Cd1 I2 (R-3m) was studied in rVV10, where its min. optical phonon freq. at Γ (imag. as negative) equals 18.02 1/cm.
Within r²SCAN, wurtzite CdSe (P63mc) (+1.5% biaxial strain in the (0001) plane) is found to have a min. optical phonon freq. at Γ (imag. as negative) of 35.33 1/cm.